crystal	space group	case	method	result
red lead	Pbam, No. 55	(100) slab, film thickness 10.2 Å	HSE06	electron affinity 4.28 eV
Rb2Li4Ac2BiSb3	Cm, No. 8	-	r²SCAN	hole mass (harmonic mean over directions) 0.298 m_e; shear modulus (Hill average) 19.94 GPa; Young's modulus (Hill average) 47.22 GPa; energy of mixing from RbLi2AcBi2 and RbLi2AcSb2 in the P-3m1 structure 0.652 meV/atom; Poisson's ratio (Hill average) 0.184; longitudinal speed of sound in a polycrystal 3.146 km/s